Simulation summary

CoNiGe₂ (Pmc2₁, #26), (010) slab, 6.0 Å film by DFT-LDA => vacuum work function 4.44 eV
HfWO₄ (Pmmm, #47), (010) slab, 10.3 Å film by GGA-PBE => vacuum work function 3.16 eV
HfSn₃O₈ (C2/m, #12), substitutional N on the O site (site 3 of 3), 4.17% N by GGA-PBE => total magnetization of the cell 1 μB, largest atomic spin magnetic moment 0.692 μB
Nb₂CN (R3̄m, #166), (112̄0) slab, 6.3 Å film by GGA-PBE => vacuum work function 3.78 eV